Calculated properties

formula & symmetry & system & theory & remark & result \\
\hline
polonium dioxide & Fm-3m, #225 & +3% (001) biaxial strain & GGA-PBEsol & without LO-TO splitting & top optical phonon 457 cm-1 \\
Zn2GeSiN4 & Pm & - & PET-OMAD-S (machine-learned potential) & - & bulk modulus 165 GPa \\